With DFT (LDA), we obtain for TlAgSr₂ in P2₁/m an electronic density of states near the Fermi level (within about 0.2 eV) of 0.857 states/eV per atom. Calculations on C₆H₈Br₂N₂Ni in P2/c with SOGGA yield an effective mass of electrons of 1.96 m_0.